DFT results

When an oxygen interstitial defect (O_i) in TiTaN2 [I41/amd, no. 141] (p(H2O) = p(H2) = 1 bar, assuming no compound formation) is calculated with PBEsol on rescaled r²SCAN geometries (remark: not checked against measurements; the real crystal is probably full of vacancies, unlike this ideal one), the common logarithm of the equilibrium O-to-host atom ratio in solid solution at 100 °C is -54.8, the common logarithm of the equilibrium O-to-host atom ratio in solid solution at 400 °C is -31.5 and the common logarithm of the equilibrium O-to-host atom ratio in solid solution at 800 °C is -20.6.
When a Br atom (bonded to Zn of the surface; accepting an H bond from S) of reacted HBr (split into Br (on Zn) and H (on S)) on bare zinc-blende ZnS(110) (coverage = 0.82/nm2) is calculated with r²SCAN+rVV10 (remark: other products may be lower), the Br(adsorbate)-Zn(surface) bond distance is 2.43 angstrom, the accepted H-bond length (H···acceptor, S donor) is 2.00 angstrom and the vertical distance above the highest heavy atom of the adsorbate-free surface is 1.7 angstrom.
We ran r²SCAN on a selenium antisite on the zinc site (Se_Zn) in cubic ZnSe (charge +2, atom: Zn with 4 Se at 2.43 to 2.55 Å, 4.1 Å from the defect) and found that its ground-state partial charge on zinc from Bader analysis is 0.80 e and its shift in the QTAIM atomic charge of Zn from its value in the defect-free crystal is 0.00 e.
We ran one-shot HSE06 on r²SCAN+rVV10 orbitals and geometries on a substrate-free ultrathin HfO2 film (polar orthorhombic Pmn21 parent phase, (011) orientation, 5 cation layers) (indices for (a, b, c) = (3.4, 5.1, 3.8) Å, substitutional NH on O sites, 2 per 43 Å² on each side) (remark: not checked against measurements; includes the effect of the field from its faces' net charge; it may have no barrier to the lower form; rough, as the bare film leaves this phase; only metastable) and found that its energy of reaction of the bare film with NH3 to release H2O, per O replaced by NH (exothermic if negative) is 2.023 eV.